First-principles data

Calculations on the (110) surface of tetragonal Pt2PdCu3 (P4/mmm) (t_film = 7.7 Å) with r2SCAN yield a work function of 5.19 eV.

With LDA+SOC, we obtain for the (110) surface of UNi2In (Fm-3m) (4.5 Å film) (remark: doubtful: the run may have ended in a false, metastable or unconverged electronic or spin state) a work function of 3.42 eV.

With rev-vdW-DF2, we obtain for a sheet of Mo3S2Se3Te (Cm) (2 layers) (remark: doubtful) an E_vac − E_CBM of 3.67 eV.

Calculations on In on the Ga site in monoclinic CsGaS3 (P21/c) (substitution level 1/8) with r2SCAN+rVV10 yield a substitutional energy of 0.58 eV.

Calculations on the (11-20) surface of trigonal ordered CdS0.5Se0.5 (P3m1) (t_film = 6.3 Å) with PET-OMAD-S (machine-learned potential) yield a γ_surf of 0.35 J/m².

Calculations on the (001) surface of Ruddlesden–Popper K2NiF4 (t_film = 19.4 Å) with HSE06 (remark: not the ground state) yield a theoretical band gap Eg of 5.37 eV.

Calculations on a neutral Na vacancy (site 2 of 2) in monoclinic Na2LaBiTe4 (P2/m) (32-atom supercell, elemental reference states) with LDA (remark: doubtful: it includes the strain energy of another functional's geometry) yield an E_f of 2.99 eV.

With TM, we obtain for orthorhombic YScO3 (Pnma) (remark: doubtful: it includes the strain energy of another functional's geometry) an enthalpy of formation of -3.66 eV atom⁻¹.

Calculations on the (001) surface of cubic CaMnF6 (Fm-3m) (t_film = 12.1 Å) with HSE06 yield a magnetic moment of 0.38 μ_B/atom.

Calculations on a neutral Hf vacancy in rhombohedral ordered Hf0.5Zr0.5Ge (R-3m) (52-atom supercell) with AM05 yield a N(E) within ~0.4 eV of EF of 0.348 states/eV per atom.

Calculations on the (100) surface of tetragonal Sc2Ni2In (P4/mbm) (t_film = 7.1 Å) with r2SCAN yield an average nearest-neighbour interatomic distance of 2.565 angstrom, a height difference between the highest and lowest nuclei in the film of 5.659 angstrom and a minimum nearest-neighbour distance of 2.507 angstrom.

With HSEsol, we obtain for a neutral Sn vacancy in tetragonal Au2Cu2Sn (P4/mbm) (30-atom supercell) a N(E) within ~0.4 eV of EF of 0.238 states/eV per atom.